First-principles data

compound & symmetry & case & method & remark & net spin moment [μ_B/atom] & observed \\
\hline
Hf2CrMn3 & R-3m, rhombohedral & - & DFT-r2SCAN & doubtful & 0.58 & - \\
SrRuO3 & I4/mcm, tetragonal & -1% uniaxial strain along [001] & DFT-r2SCAN & - & 0.40 & unstrained SrRuO3 (orthorhombic perovskite, Pnma): saturation moment per atom 0.28 μB \\
Fe3Sn2Pb & P-6m2, hexagonal & - & DFT-HSE06 & - & 1.40 & - \\
RuAuF6 & R-3, rhombohedral & - & PBE0 & not the ground state & 0.38 & - \\
Hf2CrN3 & Immm, orthorhombic & -1.5% biaxial strain in the (001) plane & DFT-PBEsol & - & 0.35 & - \\
CaCo2P2 & I4/mmm, tetragonal & - & DFT (LDA) & - & 0.20 & - \\
ZrMo3S5Te3 & P3m1, trigonal & - & DFT-r2SCAN & - & 0.07 & - \\
MnFe & Cmmm, orthorhombic & - & LDA (VWN) & - & 0.00 & - \\
W2VSe4Te2 & P3m1, trigonal & - & HSE12 & - & 0.11 & - \\
Sr2Mn2OTe2F2 & I4/mmm, tetragonal & -1% uniaxial strain along [110] & LDA+U & - & 0.00 & - \\
MnCo5Ni2 & I4/mmm & on the lattice of MnCo5Pt2 & DFT-PBEsol & - & 1.61 & - \\
PtPdNi2 & Cmmm, orthorhombic & - & DFT (LDA) & - & 0.51 & - \\
Ni2PdIn & P4/mmm, tetragonal & - & OFR2 & - & 0.18 & - \\
FeB-type MnB & - & - & TM & - & 0.96 & saturation moment per atom 0.96 μB \\
Sc2MnAuC & P4/mmm, tetragonal & at 2 GPa & optPBE-vdW & not the ground state & 0.35 & - \\
Ti3Mn2Fe & P4/mmm & +1.5% biaxial strain in the (001) plane & DFT-r2SCAN & doubtful & 0.38 & - \\
Pd4NiAu & P4/mmm, tetragonal & - & PBEsol+SOC & doubtful & 0.30 & - \\
TaFe3Ni2 & Fmm2, orthorhombic & - & BEEF-vdW & - & 1.24 & - \\
CsOsF6 & R-3, rhombohedral & -3% uniaxial strain along [1-100] & GAM & - & 0.38 & - \\
SnHfV2S8 & P2/m, monoclinic & - & BEEF-vdW & - & 0.15 & - \\
Ba2MnO3 & Immm & on the lattice of Sr2MnO3 & DFT (LDA) & - & 0.52 & - \\
AlB2-type CrB2 & - & - & DFT-HSE06 & - & 0.76 & - \\
MnFe2Ga & Fm-3m, cubic & on the lattice of MnFe2Si & DFT-r2SCAN & - & 1.53 & - \\
Pt2Co3 & R-3m, rhombohedral & on the lattice of Pt2Cu3 & DFT-PBEsol & - & 1.20 & - \\
CsFeF6 & R-3m, rhombohedral & on the lattice of FrFeF6 & r2SCAN+rVV10 & - & 0.38 & - \\
ZrCoPtZn & F-43m, cubic & on the lattice of ZrCoNiZn & DFT-PBEsol & - & 0.20 & - \\
MnGe4 & Im-3m & - & DFT-PBEsol & - & 0.53 & - \\
AgMnInTe3 & P1 & - & DFT-r2SCAN & - & 0.00 & - \\
Mn2CoAl & F-43m, cubic & +1.5% shear strain between [110] and [001] & r2SCAN+rVV10 & doubtful: the run may have ended in a false, metastable or unconverged electronic or spin state & 2.00 & unstrained Mn2CoAl (inverse Heusler, F-43m): saturation moment per atom 0.5 μB \\
A15 V3Al & - & - & GAM & - & 0.44 & - \\
LuMnNO & P4/mmm, tetragonal & - & DFT (LDA) & not the ground state & 1.11 & - \\
Na2MoBr6 & R-3, rhombohedral & - & HISS & - & 0.22 & - \\